Calculated properties

| Compound | Space group | System | Functional | Remark | Result |
|---|---|---|---|---|---|
| NiLiBC | #129 | - | r²SCAN | doubtful: the cell is unstable against strain in DFT | stiffness matrix element C11 60.08 GPa; stiffness matrix element C12 110.8 GPa; stiffness matrix element C13 74.68 GPa; stiffness matrix element C33 110.4 GPa; stiffness matrix element C44 -72.95 GPa |
| ZnMgSe2 | #166 | - | PBE | - | stiffness matrix element C11 105.0 GPa; stiffness matrix element C12 55.04 GPa; stiffness matrix element C13 37.02 GPa; stiffness matrix element C33 122.4 GPa; stiffness matrix element C44 13.70 GPa |
| NaAs3 | #166 | - | PBEsol | doubtful: the cell is unstable against strain in DFT | stiffness matrix element C11 4.67 GPa; stiffness matrix element C12 28.23 GPa; stiffness matrix element C13 11.05 GPa; stiffness matrix element C33 23.91 GPa; stiffness matrix element C44 1.53 GPa |
| TiNi2Zr | Fm-3m | - | PBEsol | doubtful: the cell is unstable against strain in DFT | stiffness matrix element C11 184.8 GPa; stiffness matrix element C12 150.5 GPa; stiffness matrix element C44 -86.70 GPa |
| purple gold | #225 | keeping the PtAl2 lattice | EAM (force field) | - | stiffness matrix element C11 122.8 GPa; stiffness matrix element C12 104.8 GPa; stiffness matrix element C44 -21.90 GPa |